DFT results

formula; symmetry; system; functional; remark; result
Sr2Zr3O8; C2/m; -; GGA-PBEsol; -; mean electron effective mass 1.22 m_e
Ba2SnO4; Ama2; -; HSE; -; calculated band gap 3.91 eV
MgFeCr4O8; Imm2; neutral Cr-site vacancy (V_{Cr}) (site 2 of 2), 28-atom host supercell; r²SCAN; -; "density of states within about 0.4 eV of the Fermi level 0.160 states/eV per atom; spin polarisation near the Fermi level 57.73 %; net spin moment of the cell 12 μB; largest spin moment on one atom 3.784 μB"
KAg2FeV2O8; P-3; neutral vanadium antisite on the Ag site, 42-atom simulation cell, with respect to the elemental phases; GGA-PBEsol; not the ground state; formation energy -2.45 eV
(100)-oriented RbAgO2 surface; Cmcm; slab thickness = 11.6 Å; HISS; -; electron affinity 2.56 eV
Ba3Ag8Ga3; P-1; La substituting for Ba (17-fold site), 1 in 6; GGA-PBEsol; -; substitution energy -0.62 eV
MgCd3STe3; P3m1; -; r²SCAN; -; mean electron effective mass 0.14 m_e
TaMoS3Te; Pm; neutral Ta-site vacancy (V_{Ta}) (4-fold site), 24-atom simulation cell, with respect to the elemental phases; r2SCAN+rVV10; -; formation energy 3.72 eV
CuAsO2; C2; -; r²SCAN; -; "lattice constant a 8.580 Å; lattice constant b 4.775 Å; lattice constant c 6.150 Å; density 4.817 g/cm³; mean distance to the nearest neighbour 1.819 Å; β of the conventional cell 111.1 °"
Pb4SnSSe4; C2/m; (010) surface, 8.5 Å film; HISS; doubtful: it includes the strain energy of another functional's geometry; surface energy 0.22 J/m2
(110)-oriented Sc3Ir2Cu surface; P4/mmm; slab thickness = 8.9 Å; HSE; -; calculated band gap 0.00 eV
CdI3; C2; neutral I-site vacancy (V_{I}) (site 1 of 4), 32-atom host supercell; r²SCAN; -; "net spin moment of the cell 1 μB; largest spin moment on one atom 0.207 μB"
BaSrInGaO5; Cm; -; HSE; -; calculated band gap 3.04 eV
BaSr2Cu; R-3m; (11-20) surface, 8.7 Å film; r²SCAN; -; density of states within about 0.2 eV of the Fermi level 1.343 states/eV per atom
antiperovskite Ca3TlN; -; neutral Ca antisite on the Tl site (Ca_{Tl}), 40-atom host supercell; WC; doubtful; density of states within about 0.4 eV of the Fermi level 0.636 states/eV per atom
(100)-oriented Fe2Pd8Ag surface; C2/m; slab thickness = 6.6 Å; HSE12; -; net magnetic moment 0.89 μB/atom
(001)-oriented theta-CuGa2 surface; P4/mmm; slab thickness = 17.3 Å; DFT-LDA; -; work function 4.93 eV
Ca2Au4Zn3Ga; C222; Ni dopant on an Au site (Ni_{Au}) (site 3 of 3), 1 out of 12; HSE; doubtful: it relaxed to a cell whose proportions differ from the given one's by over 8%; density of states within about 0.4 eV of the Fermi level 0.321 states/eV per atom
tetragonal PbTiO3; P4mm; Ag substituting for Ti, 1 in 8; GGA-PBEsol; -; substitution energy 11.05 eV
(001)-oriented Pd2Te surface; I4/mmm; slab thickness = 12.3 Å; vdW-DF3-opt2; -; work function 4.76 eV
Zr4GaGe7; C2; Zn dopant on a Ga site (Zn_{Ga}), 1 out of 4; GGA-PBEsol; -; substitution energy 0.43 eV
Mg4SiGe3P2As6; P1; -; HSE; -; "density 3.761 g/cm³; mean distance to the nearest neighbour 2.400 Å; lattice constant a 6.827 Å; lattice constant b 6.867 Å; lattice constant c 8.333 Å; mean distance from Si to its 4 nearest neighbours 2.334 Å"
Li4BaSrO4; C2/m; -; WC; doubtful; mean electron effective mass 0.85 m_e
(110)-oriented Pd2Au8Ag surface; C2/m; slab thickness = 7.8 Å; r2SCAN+SOC; doubtful: it includes the strain energy of another functional's geometry; surface energy 1.31 J/m2
Ni7Cu3; C2/m; -; r2SCAN+rVV10; -; "density of states within about 0.2 eV of the Fermi level 0.879 states/eV per atom; spin polarisation near the Fermi level -64.94 %; largest spin moment on one atom 0.669 μB"
Hf2CuGa; Fm-3m; -; r2SCAN-L; -; calculated band gap 0.00 eV
NbSn; Cmcm; -; PET-OMat-S (machine-learned potential); -; formation energy -0.08 eV/atom
La3B4; Immm; neutral B vacancy (site 1 of 2), 35-atom cell, B-rich; PET-OMAD-S (machine-learned potential); -; formation energy 1.60 eV
Mn2Co2SiGe; Pmn2_1; -; r²SCAN; -; formation energy -0.37 eV/atom
CaMgLaAg; P4mm; neutral La-site vacancy (V_{La}), 32-atom host supercell; SOGGA11; doubtful: the cell isn't fully relaxed; density of states within about 0.4 eV of the Fermi level 0.862 states/eV per atom
MgLa4N; P-1; O dopant on a N site (O_{N}), 1 out of 6; HSE; doubtful: it includes the strain energy of another functional's geometry; substitution energy -2.77 eV
W10GeSi5; C2; Al dopant on a Si site (Al_{Si}) (next to 2 Ge and 8 W), 1 out of 10; PET-OMAD-S (machine-learned potential); -; substitution energy 0.47 eV